Computed values

At the HSE06 band edges on the r2SCAN+rVV10 line-up level, a shorted PbTiO3 FeCAP (P4mm phase, (001) orientation) with NbO2-terminated SrNbO3(001) on both sides (17 cation planes thick, ending in PbO, cubic perovskite SrNbO3 strained to fit the film, started as one domain, polarity named as it started) (remark: this method missed its lab check; the film split into two opposed domains, so its polarization and field are only means; the relaxation didn't fully converge; sensitive to the k-mesh; sensitive to spin; carriers spilled into the film in r2SCAN+rVV10, so barriers and fields reflect a pinned band edge, not the interface; rough, as the potential in the film isn't linear) shows an electron SBH at the interface on the tail side of the polarization vector of -0.03 eV, an electron barrier height for polarization directed toward the interface of -0.21 eV, a hole Schottky barrier height with polarization pointing away from the interface of 2.80 eV and a hole barrier height for polarization directed toward the interface of 2.98 eV.
According to PBEsol on r2SCAN+rVV10 geometries, a ferroelectric Pca2_1 Hf0.5Zr0.5O2(001) film sandwiched between Ti-terminated TiN(111) electrodes under short-circuit conditions (8 cation planes thick, ordered alloy, rock-salt TiN strained to fit the film, abrupt single-domain model, polarization counted from cubic fluorite, with La in place of all the outermost cations and 1/2 O removed for each outermost cation at its top interface, polarized away from the top interface) (remark: the same calculation in HSE06 missed its lab check; the film became distorted at an interface) has an electron SBH at the interface on the tail side of the polarization vector of 1.60 eV, an electron barrier height for polarization directed toward the interface of 0.26 eV, a hole Schottky barrier height with polarization pointing away from the interface of 2.42 eV and a hole barrier height for polarization directed toward the interface of 3.77 eV.
At the TASK on r2SCAN+rVV10 geometries level, a shorted capacitor of tetragonal (P4mm) PbTiO3 (001) on SrO-ended SrRuO3(001) and under Pd(001) (17 cation planes thick, ending in TiO2, cubic perovskite SrRuO3 and fcc Pd strained to fit the film, abrupt single-domain model, polarized toward the top interface) (remark: the same calculation in HSE06 missed its lab check; sensitive to spin; a band edge is near the Fermi level in r2SCAN+rVV10, so carriers may spill into the film) shows an electron SBH at the interface on the tail side of the polarization vector of 1.67 eV, an electron barrier height for polarization directed toward the interface of 0.12 eV, a hole Schottky barrier height with polarization pointing away from the interface of 0.76 eV and a hole barrier height for polarization directed toward the interface of 2.30 eV.
According to LDA on r2SCAN+rVV10 geometries, a shorted capacitor of wurtzite Zn0.67Mg0.33O (0001) between Pd(111) electrodes (8 cation planes thick, ordered alloy with zigzag chains of the rarer cation, fcc Pd strained to fit the film, abrupt single-domain model) (remark: the same calculation in HSE06 missed its lab check; sensitive to spin) has an electron SBH at the interface on the tail side of the polarization vector of 0.36 eV, an electron barrier height for polarization directed toward the interface of 0.56 eV, a hole Schottky barrier height with polarization pointing away from the interface of 1.30 eV and a hole barrier height for polarization directed toward the interface of 1.11 eV.
At the TASK on r2SCAN+rVV10 geometries level, WZ Al0.75Y0.25N(0001) between Zr-terminated ZrB2(0001) plates with no voltage across them (thickness 8 cation layers, zigzag-chain ordering of the minority cation, ZrB2 in the AlB2 structure strained to the film's in-plane lattice, single domain, abrupt interfaces) (remark: the same calculation in HSE06 missed its lab check; the electrode is strained by up to 5.6%; carriers spilled into the film in r2SCAN+rVV10, so barriers and fields reflect a pinned band edge, not the interface) shows an electron SBH at the interface on the tail side of the polarization vector of -0.32 eV, an electron barrier height for polarization directed toward the interface of 2.25 eV, a hole Schottky barrier height with polarization pointing away from the interface of 4.61 eV and a hole barrier height for polarization directed toward the interface of 2.04 eV.
According to TASK on r2SCAN+rVV10 geometries, a shorted FeCAP made of (111)-oriented Pca21 HfO2 and Ru(0001) electrodes (6 cation planes thick, hcp Ru strained to fit the film, abrupt single-domain model, polarization counted from cubic fluorite, with 1 O removed for each outermost cation at its top interface, polarized toward the top interface) (remark: the same calculation in HSE06 missed its lab check) has an electron SBH at the interface on the tail side of the polarization vector of 2.46 eV, an electron barrier height for polarization directed toward the interface of 1.96 eV, a hole Schottky barrier height with polarization pointing away from the interface of 3.32 eV and a hole barrier height for polarization directed toward the interface of 3.82 eV.
At the r2SCAN+rVV10 level, a shorted FeCAP made of (111)-oriented Pca21 Hf0.5Zr0.5O2 and Ru(0001) electrodes (6 cation planes thick, ordered alloy, hcp Ru strained to the oxide's in-plane lattice, abrupt single-domain model, P relative to fluorite (cubic), top Ru electrode with its interface plane replaced by Al, P away from the top interface) (remark: the same calculation in HSE06 missed its lab check) shows an electron SBH at the interface on the tail side of the polarization vector of 1.19 eV, an electron barrier height for polarization directed toward the interface of 2.03 eV, a hole Schottky barrier height with polarization pointing away from the interface of 3.40 eV and a hole barrier height for polarization directed toward the interface of 2.56 eV.
At the r2SCAN+rVV10 level, a shorted capacitor of wurtzite Al0.67Sc0.33N (0001) between Mo(110) electrodes (8 cation planes thick, ordered alloy with zigzag chains of the rarer cation, bcc Mo strained to fit the film, single domain, with In in place of all the outermost cations at its top interface, polarized away from the top interface) (remark: the same calculation in HSE06 missed its lab check; an interface reacted) shows an electron SBH at the interface on the tail side of the polarization vector of 1.48 eV, an electron barrier height for polarization directed toward the interface of 1.36 eV, a hole Schottky barrier height with polarization pointing away from the interface of 1.72 eV and a hole barrier height for polarization directed toward the interface of 1.83 eV.
At the PBEsol on r2SCAN+rVV10 geometries level, a shorted capacitor of wurtzite Al0.86B0.14N (0001) between Ru(0001) electrodes (8 cation planes thick, ordered alloy with zigzag chains of the rarer cation, hcp Ru strained to fit the film, single domain) (remark: the same calculation in HSE06 missed its lab check; an interface reacted) shows an electron SBH at the interface on the tail side of the polarization vector of 2.45 eV, an electron barrier height for polarization directed toward the interface of 3.08 eV, a hole Schottky barrier height with polarization pointing away from the interface of 2.04 eV and a hole barrier height for polarization directed toward the interface of 1.41 eV.
According to HSE06 band edges on the r2SCAN+rVV10 line-up, a shorted FeCAP made of (001)-oriented Pca21 ZrO2 and W(110) electrodes (10 cation layers thick, bcc W strained to match the film, single domain with abrupt interfaces, polarization relative to cubic fluorite) (remark: this method missed its lab check) has an electron SBH at the interface on the tail side of the polarization vector of 2.02 eV, an electron barrier height for polarization directed toward the interface of 2.32 eV, a hole Schottky barrier height with polarization pointing away from the interface of 3.52 eV and a hole barrier height for polarization directed toward the interface of 3.23 eV.
At the HSE06 band edges on the r2SCAN+rVV10 line-up level, a shorted capacitor of tetragonal (P4mm) BaTiO3 (001) between Pt(001) electrodes (17 cation planes thick, ending in TiO2, fcc Pt strained to fit the film, abrupt single-domain model, with Al in place of all the outermost cations at its top interface, polarized toward the top interface) (remark: this method missed its lab check; carriers spilled into the film in r2SCAN+rVV10, so barriers and fields reflect a pinned band edge, not the interface) shows an electron SBH at the interface on the tail side of the polarization vector of 0.73 eV, an electron barrier height for polarization directed toward the interface of 0.15 eV, a hole Schottky barrier height with polarization pointing away from the interface of 2.59 eV and a hole barrier height for polarization directed toward the interface of 3.17 eV.
At the HSE06 band edges on the r2SCAN+rVV10 line-up level, a polar o-phase (Pca21) Hf0.5Zr0.5O2 (111) layer between two grounded Pt (111) contacts (monodomain ordered-alloy ferroelectric 8 cation layers thick, fcc Pt constrained to its in-plane lattice, abrupt interfaces, polarization with respect to Fm-3m fluorite) (remark: this method missed its lab check; an electrode reconstructed) shows an electron SBH at the interface on the tail side of the polarization vector of 2.85 eV, an electron barrier height for polarization directed toward the interface of 2.82 eV, a hole Schottky barrier height with polarization pointing away from the interface of 2.90 eV and a hole barrier height for polarization directed toward the interface of 2.92 eV.
At the r2SCAN+rVV10 level, a shorted FeCAP made of (001)-oriented Pca21 Hf0.5Zr0.5O2 and Mo(110) electrodes (8 cation planes thick, ordered alloy, bcc Mo strained to fit the film, single domain, polarization counted from cubic fluorite, with In in place of all the outermost cations and 1/2 O removed for each outermost cation at its top interface, polarized toward the top interface) (remark: the same calculation in HSE06 missed its lab check; an interface reacted) shows an electron SBH at the interface on the tail side of the polarization vector of 1.71 eV, an electron barrier height for polarization directed toward the interface of 2.27 eV, a hole Schottky barrier height with polarization pointing away from the interface of 2.91 eV and a hole barrier height for polarization directed toward the interface of 2.35 eV.
At the r2SCAN+rVV10 level, a shorted capacitor of wurtzite Al0.67Sc0.33N (0001) between Ti-ended TiN(111) electrodes (8 cation planes thick, ordered alloy with zigzag chains of the rarer cation, rock-salt TiN strained to fit the film, single domain, with Mg in place of all the outermost cations at its top interface, polarized toward the top interface) (remark: the same calculation in HSE06 missed its lab check; the electrode is strained by up to 5.6%; an interface reacted) shows an electron SBH at the interface on the tail side of the polarization vector of 0.53 eV, an electron barrier height for polarization directed toward the interface of 1.24 eV, a hole Schottky barrier height with polarization pointing away from the interface of 2.71 eV and a hole barrier height for polarization directed toward the interface of 2.01 eV.
According to TASK on r2SCAN+rVV10 geometries, a shorted capacitor of polar (Pca21) Hf0.5Zr0.5O2 (001) between TaC(110) electrodes (8 cation planes thick, ordered alloy, rock-salt TaC strained to fit the film, abrupt single-domain model, polarization counted from cubic fluorite) (remark: the same calculation in HSE06 missed its lab check) has an electron SBH at the interface on the tail side of the polarization vector of 2.28 eV, an electron barrier height for polarization directed toward the interface of 1.01 eV, a hole Schottky barrier height with polarization pointing away from the interface of 3.02 eV and a hole barrier height for polarization directed toward the interface of 4.29 eV.
According to RPBE on r2SCAN+rVV10 geometries, a polar o-phase (Pca21) Hf0.5Zr0.5O2 (001) layer between two grounded Ni (001) contacts (monodomain ordered-alloy ferroelectric 10 cation layers thick, fcc Ni constrained to its in-plane lattice, abrupt interfaces, polarization with respect to Fm-3m fluorite) (remark: the same calculation in HSE06 missed its lab check) has an electron SBH at the interface on the tail side of the polarization vector of 1.76 eV, an electron barrier height for polarization directed toward the interface of 2.23 eV, a hole Schottky barrier height with polarization pointing away from the interface of 2.38 eV and a hole barrier height for polarization directed toward the interface of 1.91 eV.